DFT results

GGA-PBEsol gives In3AsS3 in #8 a median energy of optical excitations of 4.192 eV.

r²SCAN gives LiSeAsS in #8 (+1% biaxial strain in the (100) plane) a median energy of optical excitations of 1.385 eV.

r²SCAN gives K2Li2TiSe4 in C222 a median energy of optical excitations of 5.560 eV.

GGA-PBEsol predicts that chalcopyrite AgAlSe2 in I-42d (+1.6% uniaxial strain along [110], other dimensions held) has a median energy of optical excitations of 4.852 eV, a strain energy of 1.759 meV atom⁻¹ and a σ_uniaxial (tensile > 0) of 1.486 GPa.

GGA-PBEsol predicts that InNbP2O8 in C2/m (at 6 GPa) has a median energy of optical excitations of 4.434 eV.

TASK gives MgTe (magnesium telluride) in #136 (+0.5% uniaxial strain along [100]) a median energy of optical excitations of 7.214 eV.

GAM gives Bi2RuKO6 in #146 (remark: doubtful: so small a gap may close between the k-points) a median energy of optical excitations of 3.094 eV.

MN15-L gives CdLi4N2 in #12 (-2.4% biaxial strain in the (0001) plane) a median energy of optical excitations of 3.743 eV.

HSE06+BSE predicts that Ga2SrP2 in #194 (on the lattice of SrAl2P2) has a median energy of optical excitations of 3.667 eV.

HSE06+D3(BJ) predicts that ordered HgSe0.75S0.25 in #6 has a median energy of optical excitations of 5.077 eV.

SCAN gives Zn7CdS7Se in #156 a median energy of optical excitations of 6.536 eV.

GGA-PBEsol gives Cs2CdSbH in P21/m a median energy of optical excitations of 3.141 eV.